Crystal, Space group, Case, Method, Result
Mo5Fe3O12, P1, -, r2SCAN+U, shear modulus 62 GPa; Young's modulus 169 GPa
RuSr3Sb3, C2/m, -, r2SCAN meta-GGA, volume 31 Å³/atom
WAg4O5, I4, -, HSE06 hybrid DFT, volume 16 Å³/atom
TiGa2ZnO6, C2/m, -, r2SCAN meta-GGA, volume 10 Å³/atom
TaMg2O4, P1, -, r2SCAN meta-GGA, formation energy -2.9 eV/atom
HfScYSe5, P1, -, r2SCAN+rVV10, density 5.67 g/cm³; cohesive energy 5.45 eV/atom; states at Fermi level 0.052 per eV per atom
Cu3V5Nb2, P21/m, -, r2SCAN meta-GGA, formation energy 0.0 eV/atom
YNi2Al3, P6/mmm, -, r2SCAN meta-GGA, net magnetic moment 0.0 μB/atom
LiMg8Zn4Ta7N20, P1, -, r2SCAN meta-GGA, volume 13 Å³/atom
PtLa2CaO6, P21/c, spin polarization neglected, r2SCAN meta-GGA, formation energy -2.8 eV/atom
HfNa2F6, P-31m, -, HSE06 hybrid DFT, theoretical least direct gap 9.74 eV
TiSi2O5, C2/m, -, r2SCAN+U, density 2.51 g/cm³; energy above competing phases 139 meV/atom